crystal; symmetry; case; theory; defect formation energy E^f for a mid-gap Fermi level [eV]
trigonal Se; P3121; interstitial Cu, in the growth that favours it most; r²SCAN+rVV10 with HSE06 band edges; 1.36
SrLaInO4; Pca21; interstitial H, in the growth that favours it most; r²SCAN with HSE06 band edges; 0.70